When GaFeMnMo (space group #216) is calculated with vdW-DF-C09, the D(E) averaged from about 0.2 eV below to about 0.2 eV above EF is 0.315 states/eV per atom, the avg. Fermi velocity vF is 2.628 10⁵ m/s, the Voigt–Reuss–Hill shear modulus is 117.8 GPa, the modulus of elasticity (Hill average) is 307.1 GPa, the single-crystal elastic constant C11 is 386.6 GPa and the single-crystal elastic constant C12 is 197.9 GPa.